{"formula": "an O vacancy near the interface of amorphous SiO2 on monolayer MoS2", "case": "3.5 Å into the amorphous SiO2 from interface 2, at a site bonded to 2 Si", "xc": "r²SCAN+rVV10", "remark": "one site in one model; a metastable level in HSE06; includes a wider rearrangement of the stack; not converged with the cell's size; the same calculation in HSE06 missed its lab check", "(+2/+1) charge transition level above the VBM of monolayer MoS2 [eV]": 0.38}
{"formula": "amorphous Ga-Zn-O with Ga:Zn = 5:1", "case": "O atom (neighbours Ga at 1.86 Å (which has 4 O), Ga at 1.86 Å (4 O), Ga at 1.97 Å (4 O); 2.4 Å from the defect) at an O vacancy (charge 0; the missing O was bonded to 3 Ga; nearest metals Ga at 1.4 Å, Ga at 1.6 Å, Ga at 2.0 Å, Ga at 2.8 Å and Zn at 3.1 Å), spectral broadening 1 eV, measured ZnO peak used as the energy calibration standard", "xc": "LAK with a full core hole on r²SCAN geometries", "remark": "not checked against measurements; a learned potential made the glass", "O K-edge absorption intensity at the top of peak 1 of 3 (as a cross section) [Mb]": 1.30, "O K-edge XAS peak cross-section (peak 2 of 3) [Mb]": 1.03, "absolute height of the 3rd of 3 oxygen K-edge absorption peaks [Mb]": 0.43}
{"formula": "clean Nb(110) single-crystal surface", "case": "ordered monolayer of the amine C12H27N (R-NH2 → RNH2*, R = dodecyl)", "xc": "rev-vdW-DF2", "remark": "this kind of calculation missed its lab check", "optimal packing density among 3.72, 4.34 and 5.21 (lowest energy per molecule) [molecules/nm²]": 3.72}
{"formula": "amorphous In-Zn oxide (In:Zn = 5:1)", "case": "In atom (bonded to 4 O; 3.60 Å from the defect) at an O vacancy holding two H (charge +2; as one H on metal and a hydroxyl; the missing O was bonded to 3 In; nearest metals In at 2.0 Å, In at 2.1 Å, In at 2.3 Å, Zn at 3.4 Å and In at 3.6 Å)", "xc": "LAK on r²SCAN geometries", "remark": "such values missed their lab check, which had only other elements; a learned potential made the glass", "¹¹⁵In nuclear quadrupole coupling constant (C_Q) [MHz]": 244}
{"formula": "molybdenum disilicide (MoSi2)", "sg": "No. 139", "case": "Pd diffusion by exchange with a vacancy, substituting for Mo, as a complex with a vacant Mo site", "xc": "PBEsol on r²SCAN geometries", "remark": "the same calculation in r2SCAN missed its lab check; may not be converged with the cell's size; an upper bound", "diffusion activation energy at constant vacancy concentration [eV]": 5.92}
{"formula": "amorphous In-Ga oxide (In:Ga = 3:1)", "case": "In atom (bonded to 5 O and 1 H; to 6 O without the defect; 2.36 Å from the defect) at an O vacancy holding one H (charge +1; as H on metal; the missing O was bonded to 3 In and 1 Ga; nearest metals In at 2.0 Å, In at 2.4 Å, Ga at 2.5 Å, In at 2.6 Å and In at 2.8 Å)", "xc": "LAK on r²SCAN geometries", "remark": "such values missed their lab check, which had only other elements; a learned potential made the glass; includes a lasting rearrangement of the glass", "¹¹⁵In nuclear quadrupole coupling constant (C_Q) [MHz]": 243}
{"formula": "cleavage of CHC* into CH* and a carbon adatom on the Si/Ti-terminated (131) facet of C54-phase TiSi2 (axis convention a < b < c)", "xc": "optB88-vdW//rev-vdW-DF2", "remark": "not checked against measurements; the surface itself rearranges", "ΔE_r (each adsorbed species calculated separately) [eV]": -0.09}
{"formula": "β-gallium(III) oxide", "sg": "No. 12", "case": "Se dopant on an O site, charge +1, spin 1/2, on the O site with 3 Ga at a mean 1.91 Å, about C1 symmetry, nucleus: Ga with 5 O at 1.92 to 2.14 Å and 1 Se at 2.40 Å, 2.4 Å from the atom with the most spin", "xc": "DD-PBE0 on HSE06 geometries", "remark": "this charge is never the stable one; the isotropic part lacks core polarization", "⁶⁹Ga isotropic hyperfine coupling [MHz]": -39.9, "⁶⁹Ga anisotropic hyperfine parameter b (A∥ = a + 2b) [MHz]": 0.56}
{"formula": "the reaction NH3* + I* → NH2* + HI* on Al-terminated NiAl(100)", "xc": "harmonic transition-state theory on optB88-vdW//rev-vdW-DF2", "remark": "the same calculation in rev-vdW-DF2 missed its lab check on barriers; no saddle, and the path may rise further", "log₁₀(k_1/s⁻¹), forward step, per site with θ = 1 for each adsorbed reactant, T = 200 °C": -5.4, "log₁₀(k_1/s⁻¹), forward step, per site with θ = 1 for each adsorbed reactant, T = 300 °C": -2.0, "log₁₀(k_1/s⁻¹), forward step, per site with θ = 1 for each adsorbed reactant, T = 400 °C": 0.4, "common logarithm of the rate constant of the back reaction in s⁻¹ per site, at 300 °C and unit coverages": 8.9}
{"formula": "diamond cubic Si", "sg": "Fd-3m", "case": "Zn on Si's site next to interstitial Na, charge 0, spin 1/2, about Cs symmetry, nucleus: Si with 4 Si at 2.35 to 2.36 Å, 3.75 Å from the atom with the most spin, mean of 2 alike", "xc": "r²SCAN on HSE06 geometries", "remark": "probably depends on the cell's size; the isotropic part lacks core polarization", "Fermi-contact hyperfine coupling a for silicon-29 [MHz]": -16.5, "anisotropic part b of the silicon-29 hyperfine interaction (where A∥ = a + 2b) [MHz]": -4.80}
{"formula": "chlorinated m-HfO2(-111) with 2.3 on-top Cl and 6.9 bridge-site Cl per nm²", "case": "recoil ejection of HfCl3 from the surface, one trajectory at a recoil energy of 17.21 eV, collective outward-normal kick to HfCl3 including bridging ligands, 4 Hf-O and 5 Cl-Hf surface bonds, Hf 2.16 Å below the highest atom, 1.31 nm² cell, 0 K", "xc": "r²SCAN molecular dynamics", "remark": "may be off, as the trajectory didn't conserve energy well", "vertical displacement of HfCl3 at 160.53 fs [Å]": 3.53, "vertical displacement of HfCl3 at 199.53 fs [Å]": 4.04, "vertical displacement of HfCl3 at 238.53 fs [Å]": 4.51, "vertical displacement of HfCl3 at 280.53 fs [Å]": 5.01, "vertical displacement of HfCl3 at 325.53 fs [Å]": 5.50, "vertical displacement of HfCl3 at 370.52 fs [Å]": 6.01}
{"formula": "fluorinated rutile SnO2(110), with 4.7 terminal F and 4.7 bridging F per nm²", "case": "band of the symmetric Sn-F stretch of F bonded to two Sn (6 modes per cell), cell area 1.3 nm²", "xc": "r²SCAN+rVV10", "remark": "such values missed their lab check in r2SCAN+rVV10", "lowest harmonic normal-mode frequency within the band [1/cm]": 438, "harmonic frequency ω of the band's highest-frequency mode [1/cm]": 458}